Computed values

When the (100) Zn4OSe3 surface (#215) is calculated with r2SCAN, the surface formation energy is 0.51 J/m2.
We ran r2SCAN on the (001) AgGaS2O8 surface (#12) and found that its surface formation energy is 0.35 J/m2.
We ran r2SCAN on the (0001) MoY6O12 surface (#148) and found that its surface formation energy is 0.86 J/m2.
When the (001) double perovskite IrYSr2O6 surface (#14) is calculated with r2SCAN, the surface formation energy is 1.23 J/m2.